{"compound": "titanium aluminum carbide (Ti2AlC)", "space_group": "P63/mmc", "system": "iridium diffusing by the vacancy mechanism, occupying the Al lattice site, associated with a missing Al atom", "method": "RPBE on r²SCAN geometries", "remark": "the same calculation in r2SCAN missed its lab check; diffusion in real samples may be far faster", "Q with thermal equilibrium vacancies (relative to bulk Al) [eV]": 3.33}
{"compound": "RhSi", "space_group": "Pnma", "system": "Sb migration by the vacancy mechanism, on Si's site, paired with a vacancy of Si, axes b < a < c, rich limits set by the pure elements or spontaneous vacancies, ignoring other compounds", "method": "PBEsol on r²SCAN geometries", "remark": "the same calculation in r2SCAN missed its lab check; diffusion in real samples may be far faster", "diffusion activation energy at the equilibrium vacancy concentration under Rh-rich conditions [eV]": 2.61, "diffusion activation energy at the equilibrium vacancy concentration under Si-rich conditions [eV]": 4.38}
{"compound": "ruthenium monosilicide", "space_group": "Pm-3m", "system": "iron diffusing by the vacancy mechanism, Si sublattice, paired with V_Si, rich limits at the elemental references or the onset of spontaneous vacancy formation, other compounds not considered", "method": "r²SCAN", "remark": "this method missed its lab check; diffusion in real samples may be far faster", "diffusion activation energy at the equilibrium vacancy concentration under Ru-rich conditions [eV]": 3.31, "diffusion activation energy at the equilibrium vacancy concentration under Si-rich conditions [eV]": 3.57}
{"compound": "titanium monosilicide", "space_group": "Pnma", "system": "gold diffusing by the vacancy mechanism, replacing silicon, paired with a silicon vacancy, axes b < c < a, rich limits from the pure elements or spontaneous vacancy formation, competing compounds not considered", "method": "RPBE on r²SCAN geometries", "remark": "the same calculation in r2SCAN missed its lab check; diffusion in real samples may be far faster", "diffusion activation energy at the equilibrium vacancy concentration under Ti-rich conditions [eV]": 3.84, "diffusion activation energy at the equilibrium vacancy concentration under Si-rich conditions [eV]": 5.32}
{"compound": "hafnium nitride", "space_group": "Fm-3m", "system": "iron diffusing by the vacancy mechanism, N sublattice, paired with V_N, rich limits at the elemental references or the onset of spontaneous vacancy formation, other compounds not considered", "method": "PBEsol on r²SCAN geometries", "remark": "the same calculation in r2SCAN missed its lab check; diffusion in real samples may be far faster", "diffusion activation energy at the equilibrium vacancy concentration under Hf-rich conditions [eV]": 2.64, "diffusion activation energy at the equilibrium vacancy concentration under N-rich conditions [eV]": 4.53}
{"compound": "ScAl intermetallic", "space_group": "Pm-3m", "system": "tin diffusing by the vacancy mechanism, Al sublattice, paired with V_Al, rich limits at the elemental references or the onset of spontaneous vacancy formation, other compounds not considered", "method": "PBEsol on r²SCAN geometries", "remark": "the same calculation in r2SCAN missed its lab check; the whole cell distorts, so it may depend on the cell's size; an upper bound; diffusion in real samples may be far faster", "diffusion activation energy at the equilibrium vacancy concentration under Sc-rich conditions [eV]": 2.96, "diffusion activation energy at the equilibrium vacancy concentration under Al-rich conditions [eV]": 3.89}
{"compound": "molybdenum phosphide", "space_group": "P-6m2", "system": "bismuth diffusing by the vacancy mechanism, P sublattice, paired with V_P, rich limits at the elemental references or the onset of spontaneous vacancy formation, other compounds not considered", "method": "RPBE on r²SCAN geometries", "remark": "the same calculation in r2SCAN missed its lab check; diffusion in real samples may be far faster", "diffusion activation energy at the equilibrium vacancy concentration under Mo-rich conditions [eV]": 3.81, "diffusion activation energy at the equilibrium vacancy concentration under P-rich conditions [eV]": 5.07}
{"compound": "rhodium aluminide", "space_group": "Pm-3m", "system": "germanium diffusing by the vacancy mechanism, Al sublattice, paired with V_Al, rich limits at the elemental references or the onset of spontaneous vacancy formation, other compounds not considered", "method": "PBEsol on r²SCAN geometries", "remark": "the same calculation in r2SCAN missed its lab check; an upper bound; diffusion in real samples may be far faster", "diffusion activation energy at the equilibrium vacancy concentration under Rh-rich conditions [eV]": 1.91, "diffusion activation energy at the equilibrium vacancy concentration under Al-rich conditions [eV]": 3.84}
{"compound": "NbAl3", "space_group": "I4/mmm", "system": "Al migration by the vacancy mechanism, self-diffusion, rich limits set by the pure elements or spontaneous vacancies, ignoring other compounds", "method": "r²SCAN", "remark": "this method missed its lab check; diffusion in real samples may be far faster", "diffusion activation energy at the equilibrium vacancy concentration under Nb-rich conditions [eV]": 2.82, "diffusion activation energy at the equilibrium vacancy concentration under Al-rich conditions [eV]": 3.47}
{"compound": "iridium monosilicide", "space_group": "Pnma", "system": "antimony diffusing by the vacancy mechanism, at a Si lattice site with a paired Si vacancy, cell axes ordered b < a < c, rich limits bounded by the pure elements or by spontaneously forming vacancies, no competing compounds included", "method": "PBEsol on r²SCAN geometries", "remark": "the same calculation in r2SCAN missed its lab check; an upper bound; diffusion in real samples may be far faster", "diffusion activation energy at the equilibrium vacancy concentration under Ir-rich conditions [eV]": 3.28, "diffusion activation energy at the equilibrium vacancy concentration under Si-rich conditions [eV]": 4.74}
{"compound": "Ru2Al3 intermetallic", "space_group": "I4/mmm", "system": "magnesium diffusing by the vacancy mechanism, Ru sublattice, paired with V_Ru, rich limits at the elemental references or the onset of spontaneous vacancy formation, other compounds not considered", "method": "PBEsol on r²SCAN geometries", "remark": "the same calculation in r2SCAN missed its lab check; an upper bound; diffusion in real samples may be far faster", "diffusion activation energy at the equilibrium vacancy concentration under Ru-rich conditions [eV]": 5.24, "diffusion activation energy at the equilibrium vacancy concentration under Al-rich conditions [eV]": 3.56}
{"compound": "hafnium carbide", "space_group": "Fm-3m", "system": "germanium diffusing by the vacancy mechanism, Hf sublattice, paired with V_Hf, rich limits at the elemental references or the onset of spontaneous vacancy formation, other compounds not considered", "method": "RPBE on r²SCAN geometries", "remark": "the same calculation in r2SCAN missed its lab check; diffusion in real samples may be far faster", "diffusion activation energy at the equilibrium vacancy concentration under Hf-rich conditions [eV]": 10.33, "diffusion activation energy at the equilibrium vacancy concentration under C-rich conditions [eV]": 9.21}